[HSE] F_O in amorphous In-Ga-Zn-O (In:Ga:Zn = 2:1:1), mean over sites (remark: a learned potential made the glass; not checked against measurements; a lower hop is often missed; one hop doesn't show how mobile it is): lowest barrier to a single site-to-site hop of F, q = +1 = 1.87 eV
[HSE] substitutional hydrogen on an oxygen site, H_O, in amorphous indium gallium zinc oxide (In:Ga:Zn = 3:2:1), mean over 3 sites with 2 In + 1 Ga + 1 Zn around the site (remark: a learned potential made the glass; not checked against measurements; in r2SCAN it would probably ionise first at some sites): lowest saddle-point energy relative to the metal-bound H state for a single hop to a hydroxyl, q = +1 = 1.43 eV
[HSE06 (relaxed in HSE06)] substitutional hydrogen on an oxygen site, H_O, in amorphous aluminum tin zinc oxide (Al:Sn:Zn = 1:2:4), mean over sites (remark: a learned potential made the glass; not checked against measurements): lowest saddle-point energy relative to the metal-bound H state for a single hop to a hydroxyl, q = +1 = 1.26 eV, lowest barrier for a single H hop between metal atoms, charge state +1 = 1.61 eV
[HSE] interstitial F in amorphous In-Ga-Zn oxide (In:Ga:Zn = 1:3:6), mean over sites (remark: a learned potential made the glass; not checked against measurements; a lower hop is often missed; one hop doesn't show how mobile it is): lowest barrier to a single site-to-site hop of F, q = -1 = 0.83 eV
[HSE] a-In-Ga-Zn-O (In:Ga:Zn = 4:2:3) containing an O_i defect, mean over sites (remark: a learned potential made the glass; not checked against measurements; it may sooner change its charge at most sites; a lower hop is often missed): lowest single-hop barrier (charge 0, the O-O bond passes to another pair of O) = 1.37 eV
[HSE] H_int in a-InGaSnZnO, In:Ga:Sn:Zn = 2:1:1:2, mean over sites (remark: a learned potential made the glass; not checked against measurements; in r2SCAN it would probably ionise first at some sites): lowest barrier for a single H hop between metal atoms, charge state -1 = 0.98 eV
[HSE] a-In-Ga-Zn-O (In:Ga:Zn = 3:1:1) containing an O_i defect, mean over 3 sites with 2 In + 1 Ga around the defect's anion (remark: a learned potential made the glass; not checked against measurements; it may sooner change its charge at most sites; a lower hop is often missed): lowest single-hop barrier (charge -2, the spare oxide ion moves on) = 1.08 eV